Calculated properties

At the RPBE-D3//r²SCAN+rVV10 level, Sn(NMe2)4 adsorbed on bare β-Si3N4(0001) (adsorbed without dissociation, 0.67/nm²) (remark: not checked against measurements; the surface is metastable, as it has a lower form) shows an adsorption energy E_ads (negative = exothermic) of -4.94 eV. According to HSE06-D3//r²SCAN+rVV10, SiH3(NMe2) adsorbed on bare 4H-SiC(11-20) (coverage 0.93 per nm², reacted: split into SiC2H8N (on C and Si) and H (on Si), 1 Si-H bond opened) (remark: the same calculation in r2SCAN+rVV10 missed its lab check; other products may be lower) has a reactive adsorption energy from the gas (negative if exothermic) of -4.73 eV. At the harmonic transition-state theory on RPBE//rev-vdW-DF2 level, the reaction Ir(Me-amd)(CO)2* → Ir(Me-amd)(CO)* + CO* on Ir(111) precovered with 15.5 Zn per nm² (1.61 nm² cell, Me-amd: N,N'-dimethylacetamidinate) (remark: may be too fast, as any rise to the separated fragments isn't counted) shows a base-10 logarithm of the reactive sticking coefficient at 300 °C of -22.6. According to rev-vdW-DF2, the band of the Si-H stretch of SiH bonded to Ge and two Si (one mode per cell) beside the reacting site before the step SiH2Cl2(g) → SiH2Cl* + Cl* (at two bonded surface atoms (bare Ge and bare Ge)) on otherwise H-terminated Si(110) (supercell cross-section 1.3 nm²) (remark: not checked against measurements) has an I_IR per cell (E ⊥ surface) of 5.8 km/mol. At the optB86b-vdW on r²SCAN geometries level, In diffusing by the vacancy mechanism in Al3Ru2 (I4/mmm) (Al-substitutional, in a pair with V_Al, rich limits at Δμ_i = 0 or zero vacancy formation energy, whichever is reached first, without other compounds) (remark: the same calculation in r2SCAN missed its lab check; an upper bound; diffusion in real samples may be far faster) shows an activation energy for diffusion including vacancy formation in the ruthenium-rich limit of 2.93 eV and an activation energy for diffusion including vacancy formation in the aluminum-rich limit of 4.04 eV. At the RPBE//rev-vdW-DF2 level, the reaction SiBr3Cl* → SiBr3* + Cl* on Mo/Si-terminated tetragonal MoSi2(110) (remark: not checked against measurements) shows a reaction energy for separately adsorbed reactants and products of -0.48 eV. At the LC-ωPBE-D3(BJ)/SMD//B3LYP-D4 level, the aqueous oxidation of the Ge-Ge bond of Ge(OH)F2-GeH3 (a cluster model of germanium) by H2O2 (3 further explicit waters, etchant at 1 mol/L, an alternative to the lowest path found, multistep oxidation) (remark: this method missed its lab check; ωB97M-V's barriers for Ge and SiGe are far above those from measured etch rates) shows a Gibbs free energy of activation ΔG‡ at 25 °C for the greatest climb from the reactants or any previously reached minimum of 138.9 kJ/mol. According to DFT (r2SCAN), an O atom (bonded to 3 In and 1 Zn; 3.85 Å from the defect) at an O vacancy (charge +2; the missing O was bonded to 2 In and 2 Zn; nearest metals Zn at 2.1 Å, In at 2.3 Å, Zn at 2.5 Å, In at 3.0 Å and In at 3.6 Å) in amorphous In-Zn-O with In:Zn = 1:1 (remark: not checked against measurements; a learned potential made the glass; includes a lasting rearrangement of the glass; without the cell's charged background, about 0.2 eV higher per unit of positive charge; with the core hole its sign may differ) has an initial-state O 1s binding energy relative to the average for oxygen in the defect-free film of 0.39 eV and an O 1s binding energy shift without final-state effects, relative to the same atom in the absence of the defect of 0.24 eV. According to hybrid DFT (HSE06), Na on Y's site in YAG (Y3Al5O12) (Ia-3d) has a shortest Na–O bond length, q = 0 of 2.32 Å and a sodium displacement from the lattice site in the 0 charge state of 0.11 Å. According to RPBE at r²SCAN's lattice, a nearest-neighbor H(i)–La(Zr) pair in HZO (HfZrO4) (Pc) (polar orthorhombic phase, Hf and Zr in alternate (001) planes, charge 0, C1 symmetry, local vibrational mode: the 2nd highest of 2, a bend or wag of H across its bond to O) has a ν_harm of 908 1/cm. According to DFT (r2SCAN), 4H-SiC (P63mc) with a substitutional Mg concentration of 1.3×10²¹/cm³ (2.78% of Si lattice sites) (periodic supercell, dopant charge state q = 0, k site next to 4 C, undoped r2SCAN cell parameters, site point group 3m, SOC not included) (remark: not checked against measurements; another form is close in energy, and other methods may prefer it; one dopant per cell can't show mixed charge states) has a host-band free-carrier count per dopant of 0.00. At the r²SCAN+rVV10 level, the reaction N2H4 → NHNH2* + H* (dissociative adsorption) on fully dehydroxylated α-quartz SiO2(0001) surface terminated by siloxane bridges (slab area 1.44 nm² per cell) (remark: not checked against measurements) shows a pre-reaction adsorption energy (negative = energetically favorable) of -0.40 eV and a reaction energy referenced to the separated reactants, for the most favorable site found of -0.27 eV.